DFT results

[r2SCAN+rVV10] low-cristobalite SiO2(101) (NH2 coverage: 4.9 nm⁻²), band of the antisymmetric Hf-Cl stretch of Cl bonded to Hf (one mode per cell) at the reacting site after the step N-H* + HfCl4 → N-HfCl3* + HCl, A_cell = 1.6 nm² (remark: not checked against measurements; one of several forms of this termination; the product may have lower forms; less sure, as it couples to atoms that were held): infrared intensity (per cell, field normal to the surface) = 20 km/mol
[HSE06] a-HfO2-coated a-In2O3, O atom (bonded to 2 In at 2.08 to 2.14 Å and 2 Hf at 2.21 to 2.33 Å; 1.0 Å into the amorphous HfO2 from the interface) in a stack (remark: one small model of the interface): intrinsic-atomic-orbital (IAO) charge of O (ground state) = -0.80 e
[HSE06 on r2SCAN geometries] non-crystalline In-Zn oxide of metal composition In:Zn = 1:5, O atom (bonded to 1 In and 3 Zn; 3.80 Å from the defect) at interstitial H (charge +1; as a hydroxyl; nearest metals Zn at 2.3 Å, Zn at 2.4 Å, Zn at 2.4 Å, Zn at 2.5 Å and Zn at 2.9 Å) (remark: such values missed their lab check; a learned potential made the glass; includes a lasting rearrangement of the glass): quadrupole coupling C_Q of ¹⁷O = -1.55 MHz
[PBEsol] Al2O3 (amorphous, surface OH: 7.2 nm⁻²), band of the rock of CH3 bonded to Si (the higher in wavenumber of 2 such; 3 modes per cell) at the reacting site after the step O-H* + SiMe3(NMe2) → O-SiMe3* + HNMe2, A_cell = 1.1 nm² (remark: such values missed their lab check in r2SCAN+rVV10; one small patch, and a learned potential made the glass; the product may have lower forms): harmonic wavenumber (intensity-weighted mean) = 822 cm-1
[ωB97M-V//r2SCAN+rVV10] AlMe2Cl adsorbed on Si(100)-(2×1), with one OH and one H on each dimer, and every OH on the same side of the row, coverage 0.85 per nm², intact (remark: not checked against measurements): adsorption energy (against half a free [AlMe2Cl]2 molecule) = -0.98 eV
[ωB97M-V//ωB97X-D3(BJ)] the gas-phase ligand exchange Pt(CH3)2(cod) + Si2H6 → PtH(CH3)(cod) + CH3SiH2SiH3, cod: 1,5-cyclooctadiene (remark: not checked against measurements): reaction enthalpy at 298 K = -35.7 kJ/mol, Gibbs energy of reaction at 100 °C and 1 bar = -45.7 kJ/mol, Gibbs energy of reaction at 200 °C and 1 bar = -48.2 kJ/mol, Gibbs energy of reaction at 300 °C and 1 bar = -50.7 kJ/mol, Gibbs energy of reaction at 400 °C and 1 bar = -53.2 kJ/mol
[r2SCAN] low-density a-InGaZnO4 (ρ = 5.53 g/cm³), In atom (bonded to 6 O at 2.08 to 2.37 Å), pristine, quenched model 7 (remark: such values missed their lab check, which had only other elements; a learned potential made the glass): quadrupole coupling C_Q of ¹¹⁵In = -281 MHz, field-gradient asymmetry η = 0.17
[r2SCAN-D4//ωB97X-D3(BJ)] homolytic cleavage of the O–I bond in gaseous IO (remark: not checked against measurements): bond dissociation energy at 0 K = 2.49 eV
[HSE06 + a hydrogenic model with r2SCAN's band mass] cuprite Cu2O, Ba atom occupying a Cu lattice site (BaCu) (remark: spin-orbit coupling matters here, and is left out; this method missed its lab check): transition level above valence band (+1/0) = 1.88 eV, transition level below conduction band (+1/0) = 0.15 eV
[HSE06] 2H-MoS2 (space group P63/mmc), Br on S's site (remark: this method missed its lab check on levels): zero phonon line (hole capture at charge 0) = 0.87 eV, relaxation energy (hole capture at charge 0) = 0.20 eV, mean phonon energy (hole capture at charge 0) = 28 meV, lower bound on the Huang Rhys factor (hole capture at charge 0) = 7.4, classical barrier to nonradiative capture (hole capture at charge 0) = 0.55 eV, emission peak if radiative (hole capture at charge 0) = 0.67 eV
[PBE0-D3(BJ)/SMD//B3LYP-D4 with 12 explicit outer waters] aqueous half-reaction [Ru(OH)4(H2O)2] + e⁻ ⇌ [Ru(OH)4(H2O)2]⁻ (remark: the method's mean absolute error on like measurements is 0.19 V): standard reduction potential vs SHE = 0.12 V
[RPBE//rev-vdW-DF2] the reaction Ni(CH3CH(CH2)NCHCHNCH(CH3)CH3)* → Ni* + CH3CH(CH2)NCHCHNCH(CH3)CH3* on Ni-terminated δ-Ni2Si(100) (axes b < a < c) (remark: this method puts whole depositions too far uphill): reaction energy (each species adsorbed separately) = -0.12 eV
[r2SCAN] cubic Pd (space group Fm-3m), slip by 1/6[11-2] on (111), εzz = −3% (z ∥ plane normal), enthalpy at the corresponding fixed σzz (remark: not checked against measurements): unstable stacking fault energy (relaxed only along the normal) = 307 mJ/m², fraction of the slip at the energy's maximum (relaxed only along the normal) = 0.6, greatest restoring stress (relaxed only along the normal) = 5.17 GPa, fault energy after the whole slip (relaxed only along the normal) = 203 mJ/m²
[PBE0-D3(BJ)//ωB97X-D3(BJ)] prereaction complex for gas-phase formation of MoO2(NH2NH)Br and HBr from MoO2Br2 and N2H4 by protonolysis, total electron spin 0 (remark: not checked against measurements): enthalpy at 298 K relative to the separated reactants = -81.5 kJ/mol
[transition-state theory on rev-vdW-DF2//r2SCAN+rVV10] NH2/NH-terminated amorphous Si3N4 (4.3 NH2/nm², 4.3 NH/nm²), (1,3-cyclohexadiene)(p-cymene)ruthenium adsorbed on a full inhibitor layer of acetic acid (bound by AcOH + NH2* → C2H3O2* + NH3; 4.3 per nm²), slab cell with a surface area of 1.16 nm² (remark: not checked against measurements; one patch of a glass that a learned potential made; the slab has a lower form; with estimated vibrations): Arrhenius activation energy of molecular desorption (250 °C) = 0.74 eV, log10 of the rate constant of molecular desorption in s⁻¹ (150 °C) = 10.1, log10 of the rate constant of molecular desorption in s⁻¹ (250 °C) = 11.8, log10 of the rate constant of molecular desorption in s⁻¹ (350 °C) = 13.0
[HSE06 on r2SCAN+rVV10 geometries] N-for-O substitution at the (010)-plane 180° ferroelectric domain wall in o-phase (Pca2_1) Hf0.5Zr0.5O2, unreversed tetragonal mode, in-register polar layers, c-layered cations, q = -1, O site (CN = 4) at nonpolar parent position (0.25, 0.25, 0.25), ADW = 53 Å² per defect, DW motion via intra-tetrahedral O displacement (remark: not checked against measurements): barrier for the same area of wall without the defect = 0.145 eV
[LAK on r2SCAN geometries] amorphous In-Ga-Zn-O (In:Ga:Zn = 1:2:1), Ga atom (bonded to 4 O; 3.62 Å from the defect) at an O vacancy (charge 0; the missing O was bonded to 1 In, 1 Ga and 1 Zn; nearest metals Ga at 1.6 Å, Zn at 1.8 Å, In at 2.0 Å, Zn at 3.4 Å and Ga at 3.5 Å) (remark: such values missed their lab check; a learned potential made the glass): quadrupole coupling C_Q of ⁷¹Ga = 19.4 MHz
[B3LYP-D4/C-PCM] the second transition state in the aqueous cleavage of the Sb-O bond of Sb(OH)2-OSb(OH)2 (a cluster model of the native oxide of a III-V compound of Sb) by water, 3 further explicit waters, in pure water, associative path; at this point: H transfer: Sb-O distance (bond to the leaving group) = 2.177 Å, magnitude of the imaginary frequency = 751 cm-1
[r2SCAN+rVV10] Ge(110) with one H on each top Ge atom, etch step (*Ge)GeF3 + HF(g) + NH3(g) → *GeH + GeF4(g) + NH3(g) (HF breaking the last Ge-Ge back bond, with NH3 as the proton's relay; once the site has reacted with 2 HF), A = 1.36 nm² per surface cell (remark: this method missed its lab check on barriers; a higher saddle may lie on the way; a lower path may exist; the saddle covers only a later part of the step; the saddle covers only part of the step): reverse barrier (from the adsorbed products) = 0.49 eV
[r2SCAN on r2SCAN+rVV10 geometries] clean C54-TiSi2(001), surface Si atom (bonded to 2 Si and 4 Ti, and to C of the adsorbate; level with the adsorbate-free surface's top heavy atom) beside intact adsorbed acetic acid, coverage 0.64 × 10¹⁴ cm⁻² (remark: the thin slab distorts; the surface is metastable, as it has a lower form): Bader charge of Si (ground state) = 0.11 e, Bader charge of Si (with the core hole, counting its charge) = -0.59 e
[PBE0-D3(BJ)] gas-phase reaction RuCpEt(CO)2 + NH3 → RuCp(NH2)(CO)2 + C2H6: magnitude of the transition state's imaginary frequency = 1109 cm-1, N-H distance in the transition state (breaking bond) = 1.441 Å, Ru-C distance in the transition state (breaking bond) = 2.396 Å, C-H distance in the transition state (forming bond) = 1.291 Å, Ru-N distance in the transition state (forming bond) = 2.105 Å
[r2SCAN+rVV10] P21/c ZrO2 with 6.25% of the cations replaced by Si, epitaxially strained to the (111) plane of the polar phase at 0% biaxial strain, in its own lowest-energy orientation, single Zr30Si2O64 SQS (remark: the monoclinic phase is strongly distorted): effective coordination number of Si = 4.0, mean bond length of Si = 1.666 Å, effective coordination number of Zr = 6.1, mean bond length of Zr = 2.125 Å, effective coordination number of O = 2.9, mean bond length of O = 2.072 Å
[r2SCAN+rVV10] a shorted capacitor of wurtzite AlN (0001) between LaO-ended LaNiO3(001) electrodes, 8 cation planes thick, cubic perovskite LaNiO3 strained to fit the film, abrupt single-domain model, planes counted from the interface that the polarization points away from (remark: not checked against measurements; an electrode reconstructed): mean cation Bader charge in cation plane 1 = 2.38 e, mean cation Bader charge in cation plane 2 = 2.40 e, mean cation Bader charge in cation plane 3 = 2.40 e, mean cation Bader charge in cation plane 4 = 2.40 e, mean cation Bader charge in cation plane 5 = 2.40 e, mean cation Bader charge in cation plane 6 = 2.40 e
[r2SCAN on r2SCAN+rVV10 geometries] monoclinic HfO2(-111) hydroxylated to 2.3 bridged and 2.3 terminal OH groups/nm², Si atom (in C3H9Si; bonded to 3 C, and to O of the surface) of reacted SiMe3(OMe) (split into C3H9Si (on O) and CH3O (on Hf)), coverage 0.76 × 10¹⁴ cm⁻² (remark: other products may be lower): Bader charge of Si (ground state) = 2.90 e, Bader charge of Si (with the core hole, counting its charge) = 2.16 e, adsorbate's gain of Bader electrons with the core hole (which overstates the charge transfer) = 0.22
[r2SCAN] amorphous In-Ga-Zn oxide (In:Ga:Zn = 1:1:4), In atom (bonded to 6 O at 2.15 to 2.32 Å), defect-free, quenched sample 1 (remark: such values missed their lab check, which had only other elements; a learned potential made the glass): quadrupole coupling C_Q of ¹¹⁵In = 141 MHz, field-gradient asymmetry η = 0.44
[r2SCAN+rVV10] lone rhodium atom on a free-standing one-layer 1H-MoSe2 membrane with a small pore of two neighbouring missing Se columns (remark: not checked against measurements; leaving the opening costs more): barrier to pass through the sheet from where it lands = 0.36 eV
[r2SCAN] amorphous In-Ga-Zn-O (In:Ga:Zn = 3:1:2), H atom (neighbours Ga at 1.67 Å (which has 3 O), In at 2.09 Å (4 O), In at 2.43 Å (5 O); nearest O at 2.52 and 2.60 Å) at an O vacancy holding one H (charge 0; as H on metal; the missing O was bonded to 3 In and 1 Ga; nearest metals In at 2.0 Å, Ga at 2.1 Å, In at 2.2 Å, In at 2.3 Å and Zn at 3.2 Å) (remark: not checked against measurements; a learned potential made the glass; it may ionize in a larger cell; this form is never the stable one in HSE06): isotropic ¹H hyperfine coupling = 103 MHz, principal ¹H hyperfine value (smallest in size) = 97.0 MHz, principal ¹H hyperfine value (middle in size) = 99.0 MHz, principal ¹H hyperfine value (largest in size) = 112 MHz
[r2SCAN] rutile TiO2 STGB with boundary plane (102) and tilt axis [010] (remark: from thin grains and few k-points, so it can be tenths of an eV off; may depend on the cell's size): highest occupied level relative to the bulk valence band maximum = -0.08 eV, lowest empty level relative to the bulk conduction band minimum = 0.09 eV
[scalar-relativistic r2SCAN] F + Mo system (two neutral atoms in free space), energies in the center-of-mass system, classical scattering by the repulsive branch of the lowest state identified (remark: not checked against measurements): momentum-transfer cross section (at 100 eV) = 2.69 Å², momentum-transfer cross section (at 300 eV) = 1.64 Å², momentum-transfer cross section (at 1000 eV) = 0.851 Å², momentum-transfer cross section (at 3000 eV) = 0.389 Å²
[RPBE] Zr (hcp) bicrystal with a (10-14) symmetric tilt boundary, rotation axis [1-210] (remark: the same calculation in r2SCAN missed its lab check; may depend on the cell's size; the boundary is a wide layer): grain boundary energy = 0.622 J/m²
[PBEsol] wurtzite AlN with La on 16.7% of the cation sites, with the dopants filling whole columns along c, stress-free, Al40La8N48 cell (remark: the same calculation in r2SCAN+rVV10 missed its lab check): electromechanical coupling kt² = 2.6 %
[r2SCAN] AlN (wurtzite), In content 8.33% of cation sites, (0001) film biaxially strained by -3%, one Al44In4N48 SQS, P reversal in 48 f.u., lowest path found, path unconstrained (remark: not checked against measurements): switching barrier = 99.3 meV per formula unit